Calculated properties

| compound | system | theory | remark | isotropic ²⁹Si hyperfine coupling a [MHz] | axial ²⁹Si hyperfine coupling b (A∥ = a + 2b) [MHz] |
|---|---|---|---|---|---|
| elemental silicon-I | complex of zinc at a substitutional site and zinc at a substitutional site, charge -1, spin 1/2, about C2h symmetry, nucleus: Si with 4 Si at 2.34 to 2.36 Å, 2.34 Å from the atom with the most spin, mean of 4 alike | DFT-HSE06 | probably depends on the cell's size; the isotropic part lacks core polarization | 1.57 | -2.42 |